ZrTiGe2Si2 in C2, (100) surface, 6.6 Å film / PET-MAD-S 1.6 (machine-learned potential) / surface energy σ 1.49 J/m²
InGa4P5 in R3m, no. 160 / PBEsol / computed energy band gap 1.09 eV